We ran HSE on rhombohedral Pt$_4$Ni$_3$ intermetallic in R3, No. 146 (non-spin-polarized) and found that its volume is 13.3 Å³/atom.
We ran GGA-PBEsol on orthorhombic palladium boride (Pd$_2$B) in Pnnm, No. 58 (+2.25% biaxial strain parallel to (001)) and found that its DOS near E$_F$ (about ±0.2 eV) is 0.272 states/eV per atom, its strain-induced change in total energy is 10.12 meV/atom and its mean in-plane stress (negative in compression) is 5.636 GPa.
When trigonal PdCo$_2$PtIn$_2$ intermetallic in P3m1, No. 156 is calculated with GGA-PBEsol (remark: doubtful: the cells may differ in a second way, such as a distortion that only some of them made, so their differences needn't come from the stated change), the net spin moment is 0.39 μ_B/atom.
When monoclinic potassium lead cobalt hydride (KPbCoH$_6$) in Cm, No. 8 is calculated with HSE (remark: doubtful: it includes the strain energy of another functional's geometry), the formation enthalpy is -0.02 eV/atom.
We ran r2SCAN+rVV10 on PtNi8 in I4/mmm (no spin) and found that its calculated electronic band gap is 0.00 eV.
We ran SevenNet-0 (machine-learned potential) on cubic Cr$_4$GaTe$_4$Se$_4$ in F-43m, No. 216 and found that its lowest zone-centre optic mode frequency (negative when imaginary) is 54.79 cm⁻¹.
We ran HSE on monoclinic barium lanthanum tantalum oxide (Ba$_2$LaTaO$_6$) in C2/m, No. 12 and found that its formation enthalpy is -3.24 eV/atom.
When tetragonal Fe$_2$Ni$_{12}$GaSn intermetallic in I4/mmm, No. 139 is calculated with r²SCAN, the net spin moment is 0.77 μ_B/atom.
When monoclinic strontium tungsten oxide (Sr$_3$WO$_6$) in C2/m, No. 12 (-1% biaxial strain parallel to (010)) is calculated with r2SCAN0, the calculated electronic band gap is 5.51 eV.
We ran GGA-PBEsol on hexagonal Ti$_2$Mn$_3$Au intermetallic in P6$_3$/mmc, No. 194 and found that its volume is 13.3 Å³/atom.
When triclinic Ag$_3$Te$_6$BrCl$_2$ in P1, No. 1 (at 3 gigapascals) is calculated with GGA-PBEsol (remark: doubtful: the average over energy may be far from the value at the Fermi level itself, and can even change the other way), the DOS near E$_F$ (about ±0.4 eV) is 0.240 states/eV per atom.
When orthorhombic Br$_3$F in Cmc2$_1$, No. 36 is calculated with r2SCAN+D3(BJ), the volume is 27.4 Å³/atom.
When tetragonal VNbWRu$_3$ intermetallic in P4mm, No. 99 (+1.6% (001) biaxial strain, out-of-plane dimension fixed) is calculated with r²SCAN, the DOS near E$_F$ (about ±0.2 eV) is 0.845 states/eV per atom, the strain-induced change in total energy is 11.84 meV/atom and the mean in-plane stress (negative in compression) is 7.999 GPa.
We ran PET-OMat-S (machine-learned potential) on monoclinic Rh$_2$Pt$_4$In$_7$Sn intermetallic in Pm, No. 6 and found that its formation enthalpy is -0.38 eV/atom.
We ran optB88-vdW on Cr3Si-type Mo$_3$Si (remark: doubtful) and found that its DOS near E$_F$ (about ±0.2 eV) is 0.508 states/eV per atom.
When monoclinic tin sulfide (SnS$_2$) in P2$_1$/c, No. 14 (-1% biaxial strain parallel to (100)) is calculated with HSE06+D3, the calculated electronic band gap is 3.06 eV. Experimentally, unstrained SnS2 (P-3m1) has a band gap of 2.2 eV (298 K, direct).
We ran GGA-PBEsol on tetragonal lithium copper chloride (Li$_2$CuCl$_3$) in I4/mmm, No. 139 and found that its lowest zone-centre optic mode frequency (negative when imaginary) is -30.67 cm⁻¹, its mean high-frequency relative permittivity is 4.248, its n$_{avg}$ (long-wavelength limit, mean over directions) is 2.061 and its refractive index difference n$_e$ − n$_o$ is -0.120.
When monoclinic Ni$_2$Ag$_2$Cu$_3$Al$_3$ intermetallic in Cm, No. 8 is calculated with EAM (force field), the lowest zone-centre optic mode frequency (negative when imaginary) is 67.61 cm⁻¹.
We ran HSE06+D3(BJ) on monoclinic Bi$_7$SbSe$_{12}$ in Pm, No. 6 and found that its calculated minimum vertical band gap is 1.557 eV.
When tetragonal yttrium nickel phosphide (YNi$_2$P$_2$) in P4/nmm, No. 129 is calculated with SevenNet-l3i5 (machine-learned potential), the volume is 14.2 Å³/atom.
We ran HSE06@PBE on hexagonal ordered GaTe$_{0.25}$Se$_{0.75}$ in P6$_3$mc, No. 186 (uniaxial [1-100] strain of +0.5%) and found that its calculated electronic band gap is 1.04 eV.
We ran TM on delta-Pd2Al3 in P-3m1 (+1% uniaxial strain along [1-100]) and found that its DOS near E$_F$ (about ±0.2 eV) is 0.241 states/eV per atom.
When Cs3KRb2O6 in Imm2 (under biaxial strain of -1.2% in the (001) plane) is calculated with r²SCAN, the directionally averaged hole effective mass (harmonic mean) is 2.006 m₀, the strain-induced change in total energy is 1.444 meV/atom and the mean in-plane stress (negative in compression) is -0.653 GPa.
We ran r²SCAN on tetragonal ruthenium vanadium oxide (Ru$_2$VO$_6$) in P4$_2$/mnm, No. 136 and found that its DOS near E$_F$ (about ±0.4 eV) is 0.578 states/eV per atom, its Hill shear modulus is 103.1 GPa, its Young's modulus E in the Hill approximation is 275.3 GPa, its elastic constant C$_{11}$ is 350.7 GPa, its elastic constant C$_{12}$ is 266.0 GPa and its elastic constant C$_{13}$ is 235.1 GPa.
We ran GGA-PBEsol on triclinic BaSi$_7$P$_{10}$ in P1, No. 1 and found that its formation enthalpy is -0.31 eV/atom.
When Ca2Ag8BiSb in P-4m2 (+4.5% shear strain between [100] and [001]) is calculated with DFT-LDA, the DOS near E$_F$ (about ±0.4 eV) is 0.341 states/eV per atom.
We ran GGA-PBEsol on FeIrPt6 in I4/mmm (under biaxial strain of +2% in the (001) plane) and found that its lattice parameter along the a axis is 3.938 Å, its lattice parameter c is 15.25 Å, its ρ is 19.92 g/cm3, its mean nearest-neighbour (NN) spacing is 2.704 Å, its minimum distance from Ir to its nearest neighbors is 2.678 Å and its longest Ir–neighbour distance in the first coordination sphere is 2.784 Å.
We ran mBEEF on tetragonal cesium calcium phosphide (CsCaP) in P4/nmm, No. 129 and found that its volume is 35.9 Å³/atom.
When tetragonal Co$_3$Pt intermetallic in I4/mmm, No. 139 is calculated with r²SCAN (remark: doubtful: it includes the strain energy of another functional's geometry), the formation enthalpy is -0.09 eV/atom.
When BaAu2Al2 in P4/nmm is calculated with GGA-PBEsol, the DOS near E$_F$ (about ±0.2 eV) is 0.597 states/eV per atom.
When tetragonal Hf$_4$PtGa intermetallic in I422, No. 97 is calculated with PET-OMAD-S (machine-learned potential), the bulk modulus is 130 GPa.
We ran r²SCAN on orthorhombic potassium barium iridium oxide (K$_2$BaIrO$_5$) in Immm, No. 71 and found that its lattice parameter along the a axis is 3.846 Å, its lattice parameter b is 5.909 Å, its lattice parameter c is 12.58 Å, its ρ is 5.665 g/cm3, its mean nearest-neighbour (NN) spacing is 2.203 Å and its minimum distance from Ir to its nearest neighbors is 1.923 Å.